First-principles data

## Hf₃TiC₂S₂ (P-3m1, no. 164), +2.4% biaxial strain in the (0001) plane
DFT-PBEsol results
volume: 14.3 Å³ per atom